DFT results

| Compound | Symmetry | lab value | Method | Computed Eg [eV] |
|---|---|---|---|---|
| SrLa2Sb2 | P4/mbm | - | r2SCAN+rVV10 | 0.0 |
| Ra4SnI4 | C2/m | - | r2SCAN+rVV10 | 0.6 |
| tetragonal Cu₂In₃Ga | P-4m2 | - | DFT-r2SCAN | 0.0 |
| triclinic CdAl₂B₂₈ | P1 | - | DFT-HSE06 | 1.3 |
| orthorhombic V₂Ru₅As | Pbam | - | DFT-r2SCAN | 0.0 |
| tetragonal Li₄PdHgSn₂ | P-4m2 | - | DFT-HSE06 | 0.0 |
| triclinic KCuHF₆ | P1 | - | DFT-HSE06 | 2.8 |
| rock-salt SrSe | Fm-3m | band gap = 3.81 eV (NaCl type, single crystal, 2 K, indirect, X conduction band to Gamma valence band) | GW (G₀W₀@r2SCAN) | 4.0 |
| monoclinic Co₃Ni₄Rh | C2/m | - | DFT-HSE06 | 0.0 |
| trigonal SrPaNbO₆ | P-31c | - | DFT-r2SCAN | 3.8 |
| CsK(SH)2 | Pm | - | DFT-HSE06 | 4.2 |
| Pt8Cu3B2 | C2/m | - | DFT-r2SCAN | 0.0 |